Formula  Space group  System  Method  Remark  Result
Ti6V6Cr2Cu  Fmmm  -  r²SCAN  doubtful  volume 14.7 Å3/atom
Ga3AlBAs5  Imm2  (100) surface, 3.8 Å film  HSE06  doubtful: it includes the strain energy of another functional's geometry  surface energy γ 0.54 J m⁻²
scandium iridium oxide (Sc2IrO6)  P42/mnm, tetragonal  (0 0 1) slab, 9.3 Å thick film  HSEsol+SOC  -  density of states within about 0.2 eV of the Fermi energy 0.278 states/eV per atom
Ga3NPSb  Imm2  -  PET-MAD-S 1.6 (machine-learned potential)  -  bulk modulus B 84 GPa
lanthanum niobium oxide (LaNb2O6)  C2/m, monoclinic  (1 1 0) slab, 3.7 Å thick film  r²SCAN  -  density of states within about 0.2 eV of the Fermi energy 0.469 states/eV per atom
PtPd3 intermetallic  P-6m2, hexagonal  gold atom occupying a platinum lattice site (Au_Pt), 11.1% Au doping  r²SCAN  -  lattice parameter along the a axis 2.759 Å; lattice parameter c 9.148 Å; average of the 12 shortest interatomic distances from the doping site 2.795 Å; per-atom volume change ΔV/V0 0.382 %
Rh3Al intermetallic  P4/mbm, tetragonal  cadmium atom occupying an aluminum lattice site (Cd_Al), sublattice concentration 1/8  HSE06  -  density of states within about 0.4 eV of the Fermi energy 0.576 states/eV per atom
HNiOCl (11-20) surface  P63mc, hexagonal  8.3 Å thick film  SOGGA  -  net magnetization 0.50 μ_B/atom
strontium calcium copper oxide (SrCa2Cu3O6)  C2/m, monoclinic  -  HSE06  -  calculated band gap Eg 0.00 eV
calcium nickel phosphide (CaNi2P4)  Fddd, orthorhombic  -  r²SCAN  -  volume 16.1 Å3/atom
Ta2Te3  -  I substituting for Te (site 1 of 3) in a sheet, 1 in 18  r2SCAN+SOC  -  density of states within about 0.4 eV of the Fermi energy 0.298 states/eV per atom
Cs2GeSeTe  P21/m  -  r²SCAN  -  calculated direct band gap 1.405 eV
cesium ozonide (1 0 0) surface  P21/c, monoclinic  11.6 Å thick film  GGA-PBEsol  -  valence band maximum below the vacuum level 3.70 eV
Co6GaAl5 intermetallic  Cmmm, orthorhombic  -  HSE06  doubtful: it includes the strain energy of another functional's geometry  formation enthalpy -0.40 eV atom⁻¹
TiSnPtSe6  P312  -  rev-vdW-DF2  doubtful: the cell and its end members may not have kept one structure  Sn2PtSe6–Ti2PtSe6 mixing energy (P-31m endmembers as reference) 61.77 meV per atom
Ta11MoIr12 intermetallic  Cm, monoclinic  -  HSE12+SOC  -  density of states within about 0.4 eV of the Fermi energy 0.533 states/eV per atom